amorphous SiO2 with 4.1 OH per nm², band of the Si-O stretch of O bonded to Hf and Si (one mode per cell) at the reacting site after the step O-H* + Hf(NEtMe)4 → O-Hf(NEtMe)3* + HNEtMe, 1.5 nm² cell / rev-vdW-DF2 (remark: one small patch, and a learned potential made the glass; the product may have lower forms) / mean length of the stretching bonds 1.607 Å
AlN(0001) with NH3 on one quarter of the topmost Al atoms and NH2 on all the others, band of the Al-N stretch of NH2 bonded to Al (mixed with the motion of the slab's own bonds; wag of NH2 bonded to Al; the lower in wavenumber of 2 such; 11 modes per cell), 1.0 nm² cell / rev-vdW-DF2 (remark: the slab has an unscreened polarization field) / mean length of the stretching bonds 1.870 Å
clean Si(001)-2×1, band of the antisymmetric B-H stretch of BH2 bonded to two Ge (one mode per cell) at the reacting site after the step BH3(g) → BH2* + H* (at the two atoms of one dimer (bare Ge and bare Ge)), 2.4 nm² cell / rev-vdW-DF2 (remark: the product may have lower forms) / mean length of the stretching bonds 1.206 Å
β-Si3N4(0001) with 6.0 NH2/nm² and 6.0 NH/nm², band of the antisymmetric C-H stretch of CH3 bonded to N (the highest in wavenumber of 3 such; one mode per cell) at the reacting site after the step N-H* + HfCp(NMe2)3 → N-Hf(C5H5)(NMe2)2* + HNMe2, 1.5 nm² cell / DFT-PBEsol (remark: the product may have lower forms) / mean length of the stretching bonds 1.102 Å
H-terminated Ge(100)-(2×1) (one H per dimer atom), band of the antisymmetric C-H stretch of CH3 bonded to N (6 modes per cell) at the reacting site after the step Ge-H* + Hf(NEtMe)4 → Ge-Hf(NEtMe)3* + HNEtMe, 1.3 nm² cell / DFT-PBEsol (remark: the product may have lower forms) / mean length of the stretching bonds 1.112 Å
hydroxyl-covered (0001) face of alpha-Al2O3 with 15.3 bridged OH groups/nm², band of the O-H stretch of weakly hydrogen-bonded OH bonded to two Al (mixed with the O-H stretch of hydrogen-bonded OH bonded to two Al; one mode per cell) at the reacting site after the step O-H* + SiMe3Cl → O-SiMe3* + HCl, 1.4 nm² cell / DFT-PBEsol (remark: the product may have lower forms) / mean length of the stretching bonds 0.970 Å
clean (-111) surface of HfO2 in the monoclinic phase, band of the antisymmetric C-H stretch of CH3 bonded to N (the lower in wavenumber of 2 such; one mode per cell) at the reacting site after the step SiMe3(NMe2) → SiMe3* + NMe2*, 1.3 nm² cell / r2SCAN+rVV10 (remark: the product may have lower forms) / mean length of the stretching bonds 1.099 Å / Cartesian force constant between the bond's two atoms (along the bond) 27.9 eV/Å²
hydroxylated (-111) surface of monoclinic ZrO2 with 4.5 bridging OH groups per nm², band of the O-H stretch of OH bonded to Hf and Zr (one mode per cell) at the reacting site after the step O-H* + HfCl4 → O-HfCl3* + HCl, 1.3 nm² cell / rev-vdW-DF2 (remark: the product may have lower forms) / mean length of the stretching bonds 0.973 Å
adsorbate-free Ru(0001), band of the antisymmetric N-C stretch of CH3 bonded to N (mixed with the skeletal bend at Hf bonded to three N and three Ru; one mode per cell) at the reacting site after the step Hf(NMe2)4 → Hf(NMe2)3* + NMe2*, 1.0 nm² cell / rev-vdW-DF2 (remark: the product may have lower forms) / mean length of the stretching bonds 1.451 Å